DFT results

Compound & Case & Theory & Remark & Result \\
\hline
CF₃C(O)CHC(CF)O* dissociation to CC(O)CHC(CF₃)O* + F* at the (0001) surface of ruthenium & - & optB88-vdW//rev-vdW-DF2 & not checked against measurements & energy of reaction with all species adsorbed separately -0.74 eV \\
Gd,Ti-codoped polar orthorhombic (Pca2_1) ZrO₂ with Gd on 6.25% and Ti on 3.12% of the cation sites and compensating vacancies on 1.56% of the O sites & 0 GPa, Zr₂₉Gd₂TiO₆₃ quasirandom supercell, single configuration & DFT-HSE06 & not checked against measurements; uncertain, as one strain is very soft & bulk modulus (Voigt–Reuss–Hill average) 157 GPa; G_H 86 GPa \\